At the r²SCAN level, Y2MnC4 (P-1) shows a Bader partial charge averaged over Y sites of 1.87 e, a Bader partial charge averaged over Mn sites of 0.85 e and a Bader partial charge averaged over C sites of -1.15 e.

At the r²SCAN level, Y2MgRh4Ge3 (P-4m2) shows a Bader partial charge averaged over Y sites of 1.80 e, a Bader partial charge averaged over Mg sites of 1.55 e, a Bader partial charge averaged over Rh sites of -1.16 e and a Bader partial charge averaged over Ge sites of -0.17 e.

According to r²SCAN, RaGa2As2O7 (R32) has a Bader partial charge averaged over Ra sites of 1.74 e, a Bader partial charge averaged over Ga sites of 1.96 e, a Bader partial charge averaged over As sites of 1.76 e and a Bader partial charge averaged over O sites of -1.31 e.

According to r²SCAN, La2AgSi (P21/m) has a Bader partial charge averaged over La sites of 1.31 e, a Bader partial charge averaged over Ag sites of -1.06 e and a Bader partial charge averaged over Si sites of -1.55 e.